Simulation summary

compound & system & functional & remark & result \\
\hline
amorphous InGaZnO$_4$ surface with 6.9 OH groups per nm² & band of the O-H stretch of hydrogen-bonded OH bonded to Ga and In (one mode per cell) at the reacting site before the step O-H* + O-MoO2Cl* → (O)2MoO2* + HCl (earlier: MoO2Cl2 binds at O-H and loses Cl as HCl), cell area 1.2 nm² & r2SCAN+rVV10 & one small patch, and a learned potential made the glass & avg. bond length (stretching bonds) 0.983 Å; axial component of the bond's Cartesian interatomic force constant 39.7 eV/Å²; hydrogen-bonding distance r(H···O) 1.75 Å \\
clean β-Si$_3$N$_4$(0001) surface & surface Si atom (bonded to 3 N and H; 0.4 Å below the adsorbate-free surface's top heavy atom) beside intact adsorbed B2H6, at a coverage of 0.67/nm² & HSE06 ΔSCF on r2SCAN+rVV10 geometries & its lab check passed, but had no case like this; the surface is metastable, as it has a lower form; at best metastable, as a reacted form is lower & binding energy E$_b$ of the silicon 2p3/2 level with respect to the vacuum level of the surface without adsorbates (calibrated to one measured line) 107.25 eV; Si 2p3/2 chemical shift referenced to the substrate's own Si 2p3/2 line 0.44 eV \\
low quartz (SiO$_2$) & P-vacancy pair ($\mathrm{P_{Si}}$–$\mathrm{V_{Si}}$), total spin moment of 1 μB in the -2 charge state and 0 μB in the -3 charge state, with a metastable structure in the -3 charge state & r²SCAN & one charge is never the lowest (negative U); an unsure charge correction; this method missed its lab check & trap level E$_t$ − E$_v$ (2−/3−) 4.55 eV; trap depth E$_c$ − E$_t$ (2−/3−) 2.06 eV \\
interstitial Na in amorphous WSi$_2$ & geometry-optimized from the largest cavities, site average & RPBE on r2SCAN geometries & not checked against measurements; a learned potential made the glass & solution energy referenced to bulk Na 1.01 eV \\